Simulation summary

According to GGA-PBEsol, Co4TiGe (space group P-6m2, No. 187) has a mass density of 8.685 g/cc, an average nearest-neighbor distance of 2.358 angstrom, a cell parameter a of 3.998 angstrom, a c-axis lattice parameter of 4.920 angstrom and a mean Ti-site bond distance (CN = 11) of 2.503 angstrom.
According to GGA-PBE, NbTi2Si6 (space group C222, No. 21) (uniaxial [010] strain of -0.75%) has a cell parameter a of 4.769 angstrom, a b lattice parameter of 8.161 angstrom, a c-axis lattice parameter of 6.603 angstrom, a mass density of 4.615 g/cc, an average nearest-neighbor distance of 2.571 angstrom and a smallest first-neighbour distance of silicon of 2.543 angstrom.